Computed values

1. Sr2Ir3PtGa4 (P-4m2, no. 115): r2SCAN meta-GGA real part of the relative permittivity at 633 nm -4.1, ε_2 at 633 nm 21
2. InSnTe2 (R-3m, no. 166): r2SCAN+rVV10 real part of the relative permittivity at 633 nm 13, ε_2 at 633 nm 47
3. La2Cu4GaGe3 (P-4m2, no. 115): r2SCAN meta-GGA real part of the relative permittivity at 633 nm 1.5, ε_2 at 633 nm 16
4. CaMgCu2 (R-3m, no. 166): r2SCAN meta-GGA real part of the relative permittivity at 633 nm -11, ε_2 at 633 nm 5.5
5. Sr3Zn9Ga2 (Immm, no. 71): r2SCAN meta-GGA real part of the relative permittivity at 633 nm -11, ε_2 at 633 nm 23
6. Sr5Mg4Zn (P4/mmm): r2SCAN meta-GGA real part of the relative permittivity at 633 nm -5.1, ε_2 at 633 nm 11
7. Ga2Al5 (C2/c, no. 15): r2SCAN meta-GGA real part of the relative permittivity at 633 nm -60, ε_2 at 633 nm 24
8. LaSc3Pt2 (Pmc2_1, no. 26): r2SCAN meta-GGA real part of the relative permittivity at 633 nm -3.5, ε_2 at 633 nm 17
9. Ba3Pd6Sb2As (P-3m1, no. 164): r2SCAN+rVV10 real part of the relative permittivity at 633 nm 2.0, ε_2 at 633 nm 13
10. CaCrC (P4/nmm, no. 129): r2SCAN+rVV10 real part of the relative permittivity at 633 nm 2.5, ε_2 at 633 nm 11
11. Hf3Rh2C2 (I4/mmm): r2SCAN meta-GGA real part of the relative permittivity at 633 nm 9.2, ε_2 at 633 nm 18
12. YNiGaAl3 (Cmcm, no. 63): r2SCAN meta-GGA real part of the relative permittivity at 633 nm 0.58, ε_2 at 633 nm 23
13. Sr2IrAuAl4 (Amm2, no. 38): r2SCAN meta-GGA real part of the relative permittivity at 633 nm -5.1, ε_2 at 633 nm 11
14. Ir6Al2B (Fm-3m, no. 225): r2SCAN meta-GGA real part of the relative permittivity at 633 nm 9.6, ε_2 at 633 nm 16
15. Pt4Au (Immm): r2SCAN meta-GGA real part of the relative permittivity at 633 nm -22, ε_2 at 633 nm 21
16. YPdAg (I4mm, no. 107): r2SCAN meta-GGA real part of the relative permittivity at 633 nm -2.4, ε_2 at 633 nm 6.0